Simulation summary

1. a-Sn$_{0.57}$Zn$_{0.43}$O$_{1.57}$: r2SCAN with HSE06's shift (remark: a learned potential made the glass) refractive index (633 nm) 2.084
2. a-Zn$_{0.57}$In$_{0.25}$Ga$_{0.18}$O$_{1.215}$: r2SCAN with HSE06's shift (remark: a learned potential made the glass) refractive index (633 nm) 2.083
3. a-Zn$_{0.44}$Ga$_{0.38}$In$_{0.18}$O$_{1.28}$: r2SCAN with HSE06's shift (remark: a learned potential made the glass) refractive index (633 nm) 2.000
4. a-N$_{0.42}$Si$_{0.31}$H$_{0.27}$ (2.203 g/cm3): r2SCAN with HSE06's shift (remark: a learned potential made the glass; this method failed a lab check: refractive index) refractive index (633 nm) 1.881